Simulation summary

## ordered Hf0.25Zr0.75O2 in I-42m
HSEsol results
calculated widest DOS gap near the Fermi level EF: 5.764 eV
calculated ε(lowest unoccupied) − ε(highest occupied): 5.764 eV

## zinc-blende SiC
HSE06@PBE results
calculated widest DOS gap near the Fermi level EF: 2.253 eV
calculated ε(lowest unoccupied) − ε(highest occupied): 2.253 eV
lab value: band gap = 2.3 eV (β (cubic, 3C))

## ordered CdS0.75Se0.25 in P3m1, As at the S position (As(S)) (site 3 of 3), 1/12 substitution
AM05 results
remark: doubtful: the moment doesn't fit the electron count, so bands are partly filled on this k-mesh
calculated widest DOS gap near the Fermi level EF: 0.764 eV
calculated ε(lowest unoccupied) − ε(highest occupied): 0.000 eV

## Rb3Cr2Cl9 in P63/mmc, Re substituting for Cr, 1 in 4
HSE06 results
remark: doubtful
calculated widest DOS gap near the Fermi level EF: 1.444 eV

## zinc-blende ZnTe, Ag at the Zn position (Ag(Zn)), 1/16 substitution
AM05 results
calculated widest DOS gap near the Fermi level EF: 1.104 eV
calculated ε(lowest unoccupied) − ε(highest occupied): 0.000 eV
lab value: undoped ZnTe (zinc blende, F-43m): band gap = 2.25 eV

## CoMnNb2Sb2 in R3m, Pt at the Co position (Pt(Co)), 1/4 substitution
PW91 results
calculated widest DOS gap near the Fermi level EF: 0.240 eV
calculated ε(lowest unoccupied) − ε(highest occupied): 0.000 eV

## Sr2GaVO6 in Fm-3m, F substituting for O, 1 in 24
HSEsol results
calculated widest DOS gap near the Fermi level EF: 2.263 eV
calculated ε(lowest unoccupied) − ε(highest occupied): 0.000 eV
net spin magnetisation per cell: 1 Bohr magnetons
max. atomic spin moment ms: 0.288 Bohr magnetons

## willemite-II Si3N4
HSE06 results
calculated widest DOS gap near the Fermi level EF: 5.509 eV
calculated ε(lowest unoccupied) − ε(highest occupied): 5.509 eV
lab value: Si3N4 (amorphous): band gap = 5.0 eV (approximate value)

## high-temperature tetragonal NbPO5, neutral vacancy on the O sublattice (V(O)) (next to 1 Nb), periodic cell with 28 atoms
PBEsol results
calculated widest DOS gap near the Fermi level EF: 2.935 eV
calculated ε(lowest unoccupied) − ε(highest occupied): 0.063 eV

## dolomite-type MgB2SnO6
revTPSS results
calculated widest DOS gap near the Fermi level EF: 4.080 eV
calculated ε(lowest unoccupied) − ε(highest occupied): 4.080 eV

## ordered Mg0.2Cd0.8Te in I-4m2, Sb at the Te position (Sb(Te)) (site 2 of 3), x_Sb = 20%
r2SCAN results
calculated widest DOS gap near the Fermi level EF: 1.065 eV
calculated ε(lowest unoccupied) − ε(highest occupied): 0.000 eV

## ordered AlSe0.75S0.25 in P3m1, neutral vacancy on the Al sublattice (V(Al)) (site 3 of 4), periodic cell with 32 atoms
HSE06 results
calculated widest DOS gap near the Fermi level EF: 1.109 eV
calculated ε(lowest unoccupied) − ε(highest occupied): 0.000 eV

## ScInGa2O6 in R3, neutral Ga vacancy (site 2 of 2), 40-atom cell
r2SCANh results
calculated widest DOS gap near the Fermi level EF: 2.689 eV
calculated ε(lowest unoccupied) − ε(highest occupied): 1.499 eV
net spin magnetisation per cell: 3 Bohr magnetons
max. atomic spin moment ms: 0.574 Bohr magnetons

## monoclinic ZrO2 in P21/c, Nb at the Zr position (Nb(Zr)), x_Nb = 25%
mBJ results
calculated widest DOS gap near the Fermi level EF: 2.912 eV
calculated ε(lowest unoccupied) − ε(highest occupied): 1.008 eV
lab value: undoped ZrO2 (monoclinic, P21/c): band gap = 5.83 eV (direct)

## NASICON-type Sn2RbP3O12, In at the Sn position (In(Sn)) (site 2 of 2), 1/4 substitution
PBEsol results
calculated widest DOS gap near the Fermi level EF: 3.490 eV
calculated ε(lowest unoccupied) − ε(highest occupied): 0.000 eV

## GaS, Cd at the Ga position (Cd(Ga)) in a sheet, 1/18 substitution
PBEsol results
calculated widest DOS gap near the Fermi level EF: 1.872 eV
calculated ε(lowest unoccupied) − ε(highest occupied): 0.174 eV